Calculated properties

o-HfO2 (Pca2_1), under biaxial strain of +2% in the (100) plane by r2SCAN => calculated VBM–CBM gap 4.78 eV [experimental value: unstrained HfO2 (phase not stated): band gap = 6.0 eV]
Cs2RbPF6 (Fm-3m) by LDA => B0 55 GPa
IrCuAl2 (Fm-3m) by vdW-DF3-opt2 => density of states within about 0.2 eV of the Fermi energy 0.357 states/eV per atom, average band velocity magnitude at EF 8.307 10⁵ m/s
Ti3Co2Cu (P4/mmm) by r2SCAN => density of states within about 0.4 eV of the Fermi energy 0.747 states/eV per atom, spin polarisation of the electronic states near the Fermi level 26.05 %, highest spin moment of any atom 1.464 μ_B